DFT results

- tetragonal ScNbSi (space group I4/mmm, no. 139): hybrid DFT (HSE06) calculated band gap 0.00 eV
- monoclinic CsPbAs (space group Cm, no. 8), Ba on the Cs site (Ba_Cs), on 1 of 12 sublattice sites: DFT (r2SCAN) substitution energy -0.36 eV
- monoclinic CaNi3Sb2(1 0 0) slab (space group C2/m, no. 12), d_slab = 7.1 Å: PET-OMat-S (machine-learned potential) surface energy 0.99 J/m2
- tetragonal BeCdGe2As4 (space group I-4, no. 82): DFT (PBEsol) volume 22.2 Å³/atom
- tetragonal TiNb3C2N2 (space group I4/mmm, no. 139): DFT (r2SCAN) energy of formation -1.09 eV/atom
- orthorhombic Cs5HBr4 (space group Fmmm, no. 69), S on the Br site (S_Br) (site 2 of 2), on 1 of 12 sublattice sites: DFT (r2SCAN) (remark: doubtful: the cells may differ in a second way, such as a distortion that only some of them made, so their differences needn't come from the stated change) calculated gap between filled and empty levels 0.000 eV
- Cd4ZnSeTe4 (space group Cm), (010) surface, 4.5 Å film: hybrid DFT (HSE06) surface energy 0.19 J/m2
- tetragonal MgZrRh(1 0 0) slab (space group P4/nmm, no. 129), d_slab = 6.5 Å: DFT (r2SCAN) surface energy 1.65 J/m2
- orthorhombic Sc2CuSi3 (space group Fmmm, no. 69), Y on the Sc site (Y_Sc) (next to 2 Cu and 10 Si), on 1 of 12 sublattice sites: DFT (r2SCAN) lattice constant a 7.533 Å, lattice constant b 7.823 Å, lattice constant c 13.54 Å, mean distance from the doped site to its 12 nearest neighbours 2.989 Å, change in volume per atom 1.248 %
- tetragonal SrCu2O2 (space group I41/amd, no. 141), Rh on the Cu site (Rh_Cu), on 1 of 12 sublattice sites: DFT (LDA) (remark: doubtful: the moment doesn't fit the electron count, so bands are partly filled on this k-mesh) net spin moment of the cell 1.324 μB, largest spin moment on one atom 0.734 μB
- orthorhombic KCuS(0 0 1) slab (space group Pnma, no. 62), d_slab = 6.2 Å: DFT (r2SCAN) calculated band gap 2.15 eV
- MgRuSi4 (space group Fmmm), neutral Mg vacancy, 24-atom cell: DFT (PBEsol) (remark: doubtful: it relaxed to a cell whose proportions differ from the given one's by over 8%) density of states within about 0.4 eV of the Fermi level 0.215 states/eV per atom
- monoclinic Ga6Al4As5P3Sb2 (space group C2, no. 5): DFT (r2SCAN) hole mass (harmonic mean over directions) 0.212 m_e, energy of mixing from Ga3Al2P4Sb and Ga3Al2As4Sb in the Imm2 structure 3.928 meV/atom
- Ga7P4As3 (space group Cm), Hg substituting for Ga (site 7 of 7), 1 in 14: PET-MAD-S 1.6 (machine-learned potential) substitution energy 1.55 eV
- orthorhombic calcium orthostannate (Ca2SnO4) (space group Pbam, no. 55), Pb on the Sn site (Pb_Sn), on 1 of 4 sublattice sites: hybrid DFT (HSE06) lattice constant a 5.754 Å, lattice constant b 9.759 Å, lattice constant c 3.289 Å, mean distance from the doped site to its 6 nearest neighbours 2.184 Å, change in volume per atom 1.388 %
- triclinic CsAg3F6 (space group P1, no. 1), Hg on the Ag site (Hg_Ag) (site 1 of 3), on 1 of 9 sublattice sites: vdW-DF-cx calculated widest gap near the Fermi level 1.294 eV, calculated gap between filled and empty levels 0.000 eV